At the DFT-HSE06 level, a near-interface Si dangling bond with three O neighbours in SiO2/Si(001) (model 4) (3.3 Å into the amorphous SiO2 from interface 1) (remark: one site in one model; its depth differs with its charge; this method missed its lab check) shows a thermodynamic charge-state transition energy (+1/0) from the top of the silicon valence band of 0.83 eV, a depth of the (+1/0) transition level below the Si conduction band edge of 0.30 eV, a Fermi level above the amorphous SiO2 VBM at which charge states +1 and 0 have equal formation energy of 4.30 eV and an E_CBM(a-SiO2) − ε(+1/0) of 3.17 eV.